Simulation summary

Formula & Space group & Functional & Remark & Highest-frequency Γ mode without LO–TO splitting [cm⁻¹] \\
\hline
trigonal Al2B2P3Sb & P3m1, no. 156 & PBEsol & without LO-TO splitting & 746 \\